Calculated properties

orthorhombic W-Ir compound WIr [Pnma], (100) surface plane
functional: r2SCAN meta-GGA
WF: 4.8 eV

monoclinic Ti-Pd compound Ti₂Pd₅ [C2/c], (511̄) surface plane
functional: r2SCAN meta-GGA
WF: 4.5 eV